DFT results

crystal & system & functional & remark & segregation energy of the defect from the RuAl lattice interior (negative = trapped at the boundary) [eV] \\
\hline
diffusion of the interstitial H along the coincidence interface of RuAl(110) with Si-terminated 3C-SiC(111) & matched at 13:20 surface cells, rotated by 16.1°, SiC strained by 0.8% and -1.3% & r²SCAN & this method missed its lab check; an idealized interface & -0.71 \\
diffusion of the pair of substitutional Mn and a vacancy on Ru sites along the Σ3 (111)[1-10] symmetric tilt grain boundary in CsCl-type RuAl & - & r²SCAN & not checked against measurements & -0.75 \\
diffusion of the Al self-interstitial along the coincidence interface of RuAl(110) with Ti(0001) & matched at 10:18 surface cells, rotated by 5.3°, Ti strained by -2.2% and -4.2% & PBEsol & the same calculation in r2SCAN missed its lab check; an idealized interface; metastable, as the host can rebuild around the defect; the defect's lowest form includes an antisite, and might come apart & -2.68 \\